MACE-MPA-0+D3(BJ) (machine-learned potential) gives ordered AgCl0.25I0.75 (P3m1) a formation energy of -0.44 eV/atom.

PET-MAD-S 1.6 (machine-learned potential) predicts that KAlF4 (I-4m2) has a formation energy of -3.53 eV/atom.

DFT (PBEsol) gives Ti3Co3GeSi2 (P-6) a formation energy of -0.80 eV/atom.

rSCAN gives Ti7SiC8 (P3m1) (remark: doubtful: it includes the strain energy of another functional's geometry) a formation energy of 0.25 eV/atom.